Calculated properties

rev-vdW-DF2 predicts that CH3CH(CH3)OH adsorbed on Mo(110) precovered with 1.1 PhMe per nm² (1.75 nm² cell) (remark: this method missed its lab check on clean surfaces; the clean surface's cell may differ in width) has an adsorption energy difference from the bare surface (positive if weaker) of 0.12 eV.
RPBE//rev-vdW-DF2 gives atomic Cl adsorbed on Co/Si-terminated CoSi(100) precovered with 3.2 Me-amd per nm² (1.56 nm² cell, Me-amd: N,N'-dimethylacetamidinate) (remark: the same calculation in rev-vdW-DF2 missed its lab check on clean surfaces; the layer rearranges into a lower form than its reference; the clean surface's cell may differ in width) an adsorption energy difference from the bare surface (positive if weaker) of 0.17 eV.
r2SCAN+rVV10//rev-vdW-DF2 predicts that Ir(CH₂CHCH₂)₃ adsorbed on Ir(111) with an O precoverage of 7.4 nm⁻² (slab area 1.61 × 10⁻¹⁴ cm² per cell) (remark: the same calculation in rev-vdW-DF2 missed its lab check on clean surfaces; it binds differently on the clean surface) has an adsorption energy difference from the bare surface (positive if weaker) of 0.10 eV.
r2SCAN+rVV10//rev-vdW-DF2 gives C2H5 adsorbed on Ru(0001) precovered with 1.3 hfac per nm² (1.59 nm² cell, hfac: hexafluoroacetylacetonate) (remark: the same calculation in rev-vdW-DF2 missed its lab check on clean surfaces; the clean surface's cell may differ in width) an adsorption energy difference from the bare surface (positive if weaker) of -0.14 eV.